Calculated properties

With GGA-PBE, we obtain for a (111)-oriented surface of bcc iron (thickness t = 12.1 Å) a density of states within about 0.2 eV of the Fermi level of 1.185 states/eV per atom, a spin polarisation near the Fermi level of 18.73 % and a largest spin moment on one atom of 2.760 μB. Calculations on a (100)-oriented surface of FeB-type zirconium monogermanide (thickness t = 14.2 Å) with LDA yield a density of states within about 0.2 eV of the Fermi level of 0.514 states/eV per atom. Calculations on a (010)-oriented surface of Hf2Ta3C5 (space group Immm) (thickness t = 9.0 Å) with r²SCAN yield a density of states within about 0.2 eV of the Fermi level of 0.209 states/eV per atom. With PBE+D3(BJ), we obtain for a sheet of ordered NbS1.5Te0.5 (space group Pmn21) (3L) a density of states within about 0.2 eV of the Fermi level of 0.755 states/eV per atom. Calculations on the (110) surface of rock-salt HfC (space group Fm-3m) (6.5 Å film) with GGA-PBE yield a density of states within about 0.2 eV of the Fermi level of 0.261 states/eV per atom. With GGA-PBE, we obtain for a (010)-oriented surface of TaW2CN2 (space group Amm2) (thickness t = 17.6 Å) a density of states within about 0.2 eV of the Fermi level of 0.318 states/eV per atom. With WC, we obtain for a (110) film of IrCuAl2 (about 8 Å thick, with Pt for the outermost Al) a density of states within about 0.2 eV of the Fermi level of 0.641 states/eV per atom. Calculations on TaWO4 (space group Cmmm) with GGA-PBEsol yield a density of states within about 0.2 eV of the Fermi level of 0.439 states/eV per atom. Calculations on nickel monosilicide (space group Pmmn) with GGA-PBE yield a density of states within about 0.2 eV of the Fermi level of 0.273 states/eV per atom and a mean Fermi velocity of 5.838 10⁵ m/s. Calculations on a (100)-oriented surface of RuNiSnSi (space group Pmn21) (thickness t = 5.5 Å) with r²SCAN yield a density of states within about 0.2 eV of the Fermi level of 0.542 states/eV per atom. Calculations on a (010)-oriented surface of TiGeSi (space group Fdd2) (thickness t = 10.8 Å) with LDA yield a density of states within about 0.2 eV of the Fermi level of 0.677 states/eV per atom. Calculations on the (001) surface of MoGe (space group P213) (4.9 Å film) with GGA-PBE yield a density of states within about 0.2 eV of the Fermi level of 0.508 states/eV per atom. Calculations on a (110)-oriented surface of L21 CrCo2Al (thickness t = 8.0 Å) with GGA-PBEsol (remark: doubtful) yield a density of states within about 0.2 eV of the Fermi level of 1.133 states/eV per atom, a spin polarisation near the Fermi level of 52.75 % and a largest spin moment on one atom of 1.943 μB. With GGA-PBE, we obtain for a (110)-oriented surface of FeNi2Zn (space group Pmmm) (thickness t = 8.1 Å) a density of states within about 0.2 eV of the Fermi level of 0.698 states/eV per atom, a spin polarisation near the Fermi level of -49.43 % and a largest spin moment on one atom of 2.873 μB. Calculations on AlB2-type vanadium diboride (space group P6/mmm) with r²SCAN yield a density of states within about 0.2 eV of the Fermi level of 0.385 states/eV per atom and a mean Fermi velocity of 5.013 10⁵ m/s. Calculations on a (10-10) film of vanadium phosphide (roughly 8 angstroms thick) with GGA-PBE yield a density of states within about 0.2 eV of the Fermi level of 0.921 states/eV per atom.